Calculated properties

DFT-r2SCAN gives the (131) surface of CaY5Se6 (space group C2/m) (ending in CaY5Se6 over CaY5Se6) a mean of the two principal surface stresses (tension positive) of 1.8 N/m.

DFT-r2SCAN gives a (10$\bar{1}$1) slab of ordered Hf$_{0.25}$Zr$_{0.75}$N (space group R$\bar{3}$m) (outermost layer half a plane of Zr, subsurface N, Zr, N and Hf) a mean of the two principal surface stresses (tension positive) of -0.3 N/m.

DFT-r2SCAN gives a (1 1 1) slab of antiperovskite Ti$_{3}$InC (space group Pm$\bar{3}$m) (outermost layer half a plane of C, subsurface Ti$_{3}$In) a mean of the two principal surface stresses (tension positive) of 1.2 N/m.

DFT-r2SCAN gives a (1 0 3) slab of AgCuIn$_{2}$S$_{4}$ (space group I$\bar{4}$2m) (outermost layer half a plane of Ag, subsurface S) a mean of the two principal surface stresses (tension positive) of 0.3 N/m.

DFT-r2SCAN predicts that a (1 0 1) slab of orthorhombic RuTe$_{2}$ (outermost layer Te, subsurface Ru) has a mean of the two principal surface stresses (tension positive) of -0.2 N/m.

DFT-r2SCAN predicts that a (01$\bar{1}$2) slab of ordered Ga$_{0.5}$Al$_{0.5}$O (space group R$\bar{3}$m) (outermost layer O, subsurface GaAl) has a mean of the two principal surface stresses (tension positive) of 1.3 N/m.

DFT-r2SCAN gives a (0 1 0) slab of LaAg$_{2}$F$_{6}$ (space group C2/m) (outermost layer LaAg$_{2}$F$_{6}$, subsurface LaAg$_{2}$F$_{6}$) a mean of the two principal surface stresses (tension positive) of 0.3 N/m.

DFT-r2SCAN gives a (0001) slab of AlB2-type CrB$_{2}$ (outermost layer half a plane of Cr, subsurface 2 B) a mean of the two principal surface stresses (tension positive) of -0.6 N/m.